First-principles data

GGA-PBEsol gives LaLuNb$_2$O$_8$ (space group I$\bar{4}$) (remark: doubtful: the cell is unstable against strain in DFT) an elastic stiffness coefficient c$_{11}$ of 224.6 GPa, an elastic stiffness coefficient c$_{12}$ of 129.5 GPa, an elastic stiffness coefficient c$_{13}$ of 74.95 GPa, an elastic stiffness coefficient c$_{33}$ of 185.7 GPa and an elastic stiffness coefficient c$_{44}$ of 31.28 GPa.